B2GP-PLYP-D3(BJ)//ωB97X-D3(BJ) run on gaseous c-Si5H10, name: cyclopentasilane (remark: not checked against measurements) finished: first VDE of the corresponding monoanion = 0.49 eV
DFT-r2SCAN run on disilicon dinitride oxide [Cmc21, No. 36], Sn_Si, lowest-energy structure taken separately for each charge (remark: not checked against measurements) finished: relaxation volume in charge state 0 = 11.3 Å³, strain derivative of the formation energy in charge state 0 under tensile biaxial strain in the (001) plane = -162 meV/%, ∂E_form/∂ε for [100] uniaxial loading with free lateral relaxation, tensile strain positive, charge 0 = -78 meV/%
DD-PBE0 on HSE06 geometries run on m-zirconia, H_i, charge 0, spin 1/2, about C1 symmetry, nucleus: O with 4 Zr at 2.15 to 2.26 Å, 3.88 Å from the atom with the most spin (remark: this charge is never the stable one) finished: a_iso(¹⁷O) = -0.72 MHz, axial component of the ¹⁷O hyperfine tensor, (A∥ − A_iso)/2 = -2.88 MHz, quadrupolar coupling constant χ of oxygen-17 = -0.61 MHz, Voronoi spin population of the atom = 0.031 electrons
binary-encounter-Bethe (BEB) theory on Hartree-Fock orbitals with an ωB97M-V threshold run on gaseous Cu(acac)2, name: bis(acetylacetonato)copper (remark: not checked against measurements; Hartree-Fock's electronic state may differ from DFT's) finished: rate coefficient for ionization by electron impact (Maxwell–Boltzmann distribution, k_BT_e = 2 eV) = 6.8e-16 m³/s, rate coefficient for ionization by electron impact (Maxwell–Boltzmann distribution, k_BT_e = 3 eV) = 4.9e-15 m³/s, rate coefficient for ionization by electron impact (Maxwell–Boltzmann distribution, k_BT_e = 5 eV) = 3.2e-14 m³/s, rate coefficient for ionization by electron impact (Maxwell–Boltzmann distribution, k_BT_e = 10 eV) = 1.8e-13 m³/s
r2SCAN on HSE06 geometries run on beta-silicon nitride, nearest-neighbor H_i–Va_N pair, charge +1, spin 1/2, on the N site with 3 Si at a mean 1.73 Å, about Cs symmetry, nucleus: Si with 1 H at 1.54 Å and 3 N at 1.70 to 1.71 Å, 3.38 Å from the atom with the most spin (remark: this charge is never the stable one; the isotropic part lacks core polarization) finished: A_iso(²⁹Si) = -261 MHz, anisotropic HF interaction constant b for ²⁹Si (defined by A∥ = a + 2b) = -23.3 MHz
DFT-r2SCAN run on amorphous In-Ga oxide (In:Ga = 1:2), O atom (bonded to 2 In and 1 Ga; to 2 In and 2 Ga without the defect; 2.69 Å from the defect) at interstitial H (charge +1; as a hydroxyl; nearest metals Ga at 2.3 Å, In at 2.5 Å, Ga at 2.7 Å, Ga at 2.8 Å and In at 3.1 Å) (remark: not checked against measurements; a learned potential made the glass; without the cell's charged background, about 0.2 eV higher per unit of positive charge; with the core hole its sign may differ) finished: initial-state O 1s core-level binding energy shift relative to the O average in the defect-free film = -0.55 eV, initial-state oxygen 1s core-electron binding energy minus that of the same atom without the defect = -0.04 eV
ωB97M-V/SMD//B3LYP-D4 run on tin-oxo resist model compound Sn(OH)3-OSn(OH)2CH3 undergoing Sn–O cleavage by HCl in aqueous medium, with 3 extra waters treated explicitly, 1 mol L⁻¹ preassembled etchant, metal first coordinates the incoming group (remark: this method missed its lab check; includes the metal's uptake of water; the metal may hold too few waters; forms with a further bridge, which can be much lower, were left out) finished: Gibbs energy change ΔG for forming the prereaction complex from the separated reactants at 25 °C = -55.4 kJ/mol, Gibbs free energy change at 25 °C from the separated reactants to transition state 1 (Sn-Cl bond-forming step) = -37.8 kJ/mol, ΔG(INT) relative to isolated reactants (bond unbroken, new metal-bound group other than H₂O, T = 25 °C) = -92.8 kJ/mol, Gibbs free energy of TS2 (Sn–O bond cleavage) relative to the separated reactants at 25 °C = -60.9 kJ/mol, G(product complex) − G(separated reactants) at 25 °C = -83.7 kJ/mol
DFT-PBEsol run on Pb [Fm-3m], B step (close-packed, with a triangular microfacet) on the (111) surface, unreconstructed, one layer high, from the vicinal (332) surface with terraces 16.1 Å wide, for the Pb atom with 11 neighbours within 4.18 Å finished: outward displacement from the bulk position normal to the vicinal surface = 0.07 angstrom, average bond length change relative to bulk = -0.3 %
RPBE//rev-vdW-DF2 run on adsorbed layer of 1,3-C6H8 on Ir(111), 1.61 nm² cell, chd: 1,3-cyclohexadiene (remark: not checked against measurements; at best metastable in rev-vdW-DF2; a forced packing, past saturation) finished: ΔE_ads per adsorbate (mean, 4.3 nm^-2, negative = exothermic) = 0.85 eV, ΔE_ads per adsorbate (mean, 5.6 nm^-2, negative = exothermic) = 2.40 eV
PBEsol (partly with r2SCAN force constants) + T-matrix and Boltzmann transport run on zinc-blende GaP [F-43m], Ti on Ga's site, charge +1, no free-carrier scattering, 1e20 defects/cm³ (remark: the same calculation in r2SCAN missed its lab check on dopants that give free carriers; from a small supercell, whose images affect the defect strongly) finished: mean phonon-defect scattering rate τ⁻¹ at 0.5 THz from the mass perturbation VM alone = 0.0011 ns⁻¹, mean phonon-defect scattering rate τ⁻¹ at 1 THz from the mass perturbation VM alone = 0.019 ns⁻¹, mean phonon-defect scattering rate τ⁻¹ at 1.5 THz from the mass perturbation VM alone = 0.12 ns⁻¹, mean phonon-defect scattering rate τ⁻¹ at 2 THz from the mass perturbation VM alone = 0.58 ns⁻¹, mean phonon-defect scattering rate τ⁻¹ at 3 THz from the mass perturbation VM alone = 9.2 ns⁻¹
DFT-r2SCAN run on Rh interstitial in a-Ru50Ti50, geometry-optimized from the largest cavities, site average (remark: a learned potential made the glass) finished: Bader charge of Rh at its equilibrium site = -1.15 e, Bader volume of Rh at its equilibrium site = 18.8 Å³, local moment on the Rh atom at its resting site = 0.0 μB, first-neighbour distance of the Rh atom at its local energy minimum = 2.40 angstrom
ωB97M-V//ωB97X-D3(BJ) run on gaseous TaO2F, name: fluorodioxotantalum finished: Ta 5d AO contribution to the excess-electron MO (optimized anion) = 43 %, Ta 6s AO contribution to the excess-electron MO (optimized anion) = 42 %, fraction of the excess-electron orbital not spanned by the occupied free-atom shells at the anion equilibrium geometry = 10 %, root-mean-square (RMS) radius of the orbital occupied by the extra electron in the geometry-optimized anion = 1.6 angstrom
PBE0-D3(BJ)//ωB97X-D3(BJ) run on electron-impact dissociative attachment of NFBr gas forming NF and Br⁻ (remark: not checked against measurements) finished: 0 K thermochemical threshold energy = -1.73 eV
PBE0-D3(BJ)//ωB97X-D3(BJ) run on the gas-phase dissociation CH3CF2CH3 → CH3CF2CH2 + H, parent molecule: 2,2-difluoropropane (remark: not checked against measurements) finished: bond dissociation energy D_0 = 4.29 eV
DFT-r2SCAN run on TiN [Fm-3m], in tension along [110], other stresses relaxed finished: strain energy at 1% tensile strain = 1.4 meV atom⁻¹, strain energy at 2.5% tensile strain = 8.6 meV atom⁻¹, strain energy at 5% tensile strain = 32.2 meV atom⁻¹, strain energy at 7.5% tensile strain = 68.6 meV atom⁻¹, strain energy at 10% tensile strain = 115.3 meV atom⁻¹, strain energy at 12.5% tensile strain = 170.4 meV atom⁻¹
DFT-HSE06 run on bixbyite indium oxide [Ia-3, No. 206], Mg diffusing interstitially, path: the lowest for long-range travel, charge +2 (remark: not checked against measurements) finished: diffusion barrier = 1.08 eV, migration volume ΔVm = ∂Em/∂P = 6.4 Å³, minimum ∂Em/∂ε_biax over orientations, (001) plane, tensile strain positive = -122 meV/%, highest slope of migration energy vs. tensile biaxial strain in the (001) plane among hop orientations = -25 meV/%, smallest signed change in migration barrier per unit tensile strain over all orientations, uniaxial stress along [110] = -96 meV/%, (∂Em/∂ε)_max over orientations, uniaxial stress along [110], tension positive = 58 meV/%
B2GP-PLYP-D3(BJ)//ωB97X-D3(BJ) run on O⁻ formation from gaseous PO2Br by electron-induced ion-pair dissociation, leaving POBr⁺ (remark: not checked against measurements) finished: 0 K thermochemical threshold energy = 14.06 eV
r2SCAN on r2SCAN+rVV10 geometries run on unsupported (111) nanosheet comprising 5 cationic layers of orthorhombic Pca21-HfO2, substitutions of 2 N for 3 O on both sides, 1 per 45 Å² cell on each, polar c-axis (remark: not checked against measurements) finished: polymorph energy of the bulk from which the slab was cut, measured from the monoclinic (P21/c) bulk = 61.7 meV per cation, ΔE_vac (P+ surface minus P− surface) = -0.76 eV
scalar-relativistic PBE0 run on isolated neutral Na–La diatomic system, lowest-lying state found, measured from the free-atom dissociation limit (remark: not checked against measurements) finished: interatomic potential at 1.1 Å = 72.06 eV, interatomic potential at 1.2 Å = 51.56 eV, interatomic potential at 1.3 Å = 37.50 eV, interatomic potential at 1.4 Å = 27.39 eV, interatomic potential at 1.5 Å = 19.89 eV, interatomic potential at 1.6 Å = 14.25 eV
r2SCAN+rVV10 run on atomic Cl adsorbed on a free monolayer of WS2, coverage 0.72 per nm² finished: distortion energy of the surface on adsorption = 0.02 eV, ΔE_int of the deformed adsorbate and slab = -0.83 eV, E_ads,nl (nonlocal dispersion part of the adsorption energy) = -0.12 eV, ΔE_ZPE on adsorption = 0.01 eV, highest-frequency harmonic mode of the adsorbate = 144 cm^-1
PBEsol + non-self-consistent spin-orbit coupling on rescaled r2SCAN geometries run on niobium arsenide [I41md, No. 109], free-standing 0.59 nm thick (001) film, non-symmetric slab, 4 layers of atoms, niobium-terminated upper face decorated with ordered fluorine adatoms (8.3 nm⁻²), at 300 K, current parallel to the less resistive <100> axis in the film plane (remark: not checked against measurements; functionals differ widely on its moments) finished: ballistic conductance per unit width for a Fermi level shift of -0.2 eV = 6.21 G₀/nm, ballistic conductance per unit width for a Fermi level shift of -0.1 eV = 6.10 G₀/nm, ballistic conductance per unit width for a Fermi level shift of +0.1 eV = 5.27 G₀/nm, ballistic conductance per unit width for a Fermi level shift of +0.2 eV = 3.71 G₀/nm
LC-ωPBE-D3(BJ)/SMD//B3LYP-D4 with no outer waters run on aqueous conversion of [Mg(H2O)6]²⁺ (octahedral, singlet) to [Mg(H2O)5]²⁺ (trigonal bipyramidal, singlet), balanced with H2O(l) (remark: not checked against measurements) finished: ΔG° at 25 °C = 15.7 kJ/mol
DFT-HSE06 run on tetragonal BaTiO3 [P4mm], Cl on O's site, on the 1b site with 2 Ti neighbours at a mean 2.05 Å, with the pure elements as reservoirs (remark: the perfect host is probably unstable at 0 K; not checked against measurements) finished: defect formation energy with EF halfway between the VBM and CBM = 1.81 eV, preferred defect charge q with the electron chemical potential at mid-gap = 1 e, E_form at the VBM (q = +1) = 0.13 eV, E_form at the VBM (q = 0) = 3.31 eV
r2SCAN-D4//ωB97X-D3(BJ) run on gas-phase RhCl(PF3)2 + AlI3 ligand-exchange product complex before dissociation into RhI(PF3)2 and AlClI2, singlet state (remark: not checked against measurements) finished: ΔH_298 with respect to the isolated reactants = -202.9 kJ/mol
transition-state theory on ωB97M-V//PBE0-D3(BJ) run on gas-phase reaction BiH2(OEt) → BiH3 + MeCHO (remark: not checked against measurements) finished: log10 k∞ (s⁻¹) at 200 °C = -9.2, log10 k∞ (s⁻¹) at 300 °C = -5.2, log10 k∞ (s⁻¹) at 400 °C = -2.4
DD-PBE0 run on oxygen vacancy in amorphous In–Ga–O (In:Ga = 1:1), structure 4, 180 atoms per cell, EF = EC, μ = ½E(O2) (remark: a learned potential made the glass; not checked against measurements; corrected for the glass's own relaxation) finished: site-minimum formation energy, charge +2 = 2.96 eV
HSE06 on HSE06+D3(BJ) geometries run on amorphous HfO2 on monolayer WSe2, O atom (bonded to 2 Hf at 1.98 to 2.00 Å with an angle of 103°; 0.0 Å from the defect's centre; 1.6 Å into the amorphous HfO2 from the interface) at an O dangling bond (backed by two Hf) (charge -1; 1.6 Å into the amorphous HfO2 from the interface) in a stack (remark: one small model of the interface) finished: IAO atomic charge of oxygen in the electronic ground state = -0.76 e
DFT-HSE06 run on a vacancy of Se beside a vacancy of Se in the same plane in free-standing monolayer 1T-ZrSe2 (remark: a shallow level, mostly set by the cell's size; depends on the cell's size; an unsure charge correction; such values missed their lab check) finished: E(+2/+1) - E_VBM = 0.78 eV, E_CBM - E(+2/+1) = 0.43 eV, absolute (+2/+1) transition level (vacuum level = 0) = -5.40 eV
HSE06-D3(BJ) on r2SCAN+rVV10 geometries run on monolayer WS2 on bilayer MoS2 with the bottom-to-top stacking sequence AbA BaB AcA, stacking sequence read from the bottom up, capital letters denote anions, lattice-matched by strain (remark: not checked against measurements) finished: Δφ (electrostatic potential in vacuum, above minus below) = -25.2 mV, 2D electric polarization along the upward surface normal = -0.223 pC/m
transition-state theory on RPBE with r2SCAN+rVV10's prefactor run on single Mo adatom on the Ta_0.75Au_0.25 top layer of Ta(110) (remark: not checked against measurements; the added element's arrangement is assumed; the prefactor is assumed, and may be tenfold off) finished: rate constant kex(25 °C) per path for exchange with a surface atom = 0.86 s⁻¹, rate constant kex(100 °C) per path for exchange with a surface atom = 330 s⁻¹, rate constant kex(250 °C) per path for exchange with a surface atom = 290000 s⁻¹, rate constant kex(400 °C) per path for exchange with a surface atom = 1.3e+07 s⁻¹
RPBE run on symmetric tilt grain boundary on the (111) plane about the [1-10] axis in MoSi2 (C11b structure) (remark: not checked against measurements) finished: grain boundary energy = 1.834 J m-2
harmonic transition-state theory on RPBE//rev-vdW-DF2 run on SiClF* decomposition to SiF* + Cl* on the Si termination of C49-TiSi2(021) in the a < c < b cell setting finished: log10(kf/s⁻¹) at 200 °C = 3.7, log10(kf/s⁻¹) at 300 °C = 5.3, log10(kf/s⁻¹) at 400 °C = 6.3, log10 of the backward rate constant in site⁻¹ s⁻¹ at 300 °C and unit coverages = 2.0